Calculated properties

Formula & Space group & observed & Theory & Heat of formation [eV/atom] \\
\hline
InGa₃N₄ (indium gallium nitride) & P-43m & - & PET-OMat-S (machine-learned potential) & -0.34 \\
cubic SrTiO₃ & Pm-3m & formation enthalpy = -398.9 kcal/mol & DFT-LDA & -3.59 \\
SrZr₃O₆ (strontium zirconium oxide) & P4/mmm & - & MACE-MPA-0 (machine-learned potential) & -2.84 \\
Ba4CaV5O15 & P4/m & - & PBE+U & -2.87 \\